First-principles data

compound, space group, system, method, remark, result
sapphire (Al2O3), -, "pair made of a Hf-on-Al substitution and a Cl-on-O substitution (HfAl–ClO), in its lowest form at each charge", HSE06, the pair may not be bound; not checked against measurements, transition level above valence band (+2/+1) 6.04 eV; pressure coefficient of the transition level's height above the valence band (+2/+1) 4 meV/GPa; pressure coefficient of the transition level's depth below the conduction band (+2/+1) 47 meV/GPa
rhombohedral perovskite LaAlO3, -, "N-on-O substitution (NO), net spin 1 μB at charge 0 and 0 μB at charge -1", HISS, this method missed its lab check, transition level above valence band (0/-1) 2.60 eV; transition level below conduction band (0/-1) 3.56 eV
B-Nb2O5, C2/c, interstitial Pt, G0W0 from r²SCAN + r²SCAN relaxation energies, "a lower state may be missing; spin-orbit coupling matters here, and is left out; less sure for a partly filled d or f shell; an unsure finite-size correction; a charge may not be stable; the host's gap is unsure; not converged with the cell's size; not checked against measurements", transition level above valence band (+5/+4) 0.30 eV
cubic magnesium zinc selenide MgZn7Se8, "F-43m, #216", "C-on-Se substitution (CSe), an ordered alloy, on the 16e site with 3 Zn + 1 Mg neighbours at a mean 2.47 Å", r²SCAN with HSE06 band edges, the host's gap may be too narrow, transition level above valence band (+1/-1) 0.40 eV; transition level below conduction band (+1/-1) 2.10 eV; transition level above valence band (-1/-2) 1.88 eV; transition level below conduction band (-1/-2) 0.62 eV